DFT results

optB88-vdW//rev-vdW-DF2 predicts that H₂O* dissociation to OH* and H* on the Rh(111) surface at a Cp precoverage of 1.9 nm⁻² (1.57 nm² of surface per periodic cell) (remark: the same calculation in rev-vdW-DF2 missed its lab check on clean surfaces' barriers) has an activation barrier relative to the adsorbed reactant of 0.81 eV, a reverse Ea relative to isolated adsorbed products of 0.85 eV and an Ea,app (from the gas-phase reactant) of 0.35 eV. r²SCAN+rVV10//rev-vdW-DF2 gives the reaction RuCl4* → RuCl3* + Cl* on Ru/Si-terminated CsCl-type RuSi(110) precovered with 4.1 N(CH3)2 per nm² (0.97 nm² cell) (remark: the same calculation in rev-vdW-DF2 missed its lab check on clean surfaces' barriers; the surface itself rearranges; the layer rearranges into a higher form than its reference, and a lower one may exist; an adsorbed state may be short-lived; the saddle has no imaginary mode on a rigid slab; may be bound too weakly, as this method favours another spin) an activation barrier relative to the adsorbed reactant of 0.54 eV.